Sc-Ni-Al compound Sc2Ni2Al (No. 71) by r2SCAN (remark: metallic, and in good metals electrons carry most of the heat) -> Pugh's ductility index (B/G) 2.65, speed of longitudinal sound waves 6.01 km/s, vt 3.01 km/s, average elastic wave velocity vm 3.38 km/s, characteristic Debye temperature Θ 399 K, lower limit of lattice thermal conductivity 1.1 W m⁻¹ K⁻¹
C2H2CuN3 (No. 2) by r2SCAN+rVV10 -> bulk modulus B0 39 GPa
Au-Zn-In compound Au6Zn2In (No. 12) by r2SCAN -> resistivity–mean free path product along the worst axis 14.3 ×10⁻¹⁶ Ω m²
Heusler Pd2HfSn by r2SCAN -> Pd 4d orbital occupancy per atom 9.3, centre of gravity of the occupied Pd 4d states with respect to the Fermi energy -3.80 eV, Hf 5d orbital occupancy per atom 2.9, centre of gravity of the occupied Hf 5d states with respect to the Fermi energy -3.06 eV, Sn 5s orbital occupancy per atom 1.3, centre of gravity of the occupied Sn 5s states with respect to the Fermi energy -8.55 eV
Nb-Rh-Zn compound NbRh5Zn2 (No. 139) by r2SCAN -> real part of the dielectric function at 633 nm -0.76, imaginary part of the dielectric constant at a wavelength of 633 nm 40
Y-Ru-Au compound Y6Ru5Au (No. 71) by r2SCAN -> bulk modulus B0 115 GPa
CuCm2(SO4)2(TeO3)2 (No. 2) by r2SCAN -> E_hull 0.0 meV per atom, cohesive energy Ec 4.85 eV/atom, calculated density 6.23 g/cm^3, net magnetic moment 0.00 μB per formula unit, energy of formation including the spin-orbit interaction -1.900 eV/atom
V2WB6 (vanadium tungsten boride) (No. 191) by r2SCAN -> resistivity–mean free path product along the worst axis 8.47 ×10⁻¹⁶ Ω m²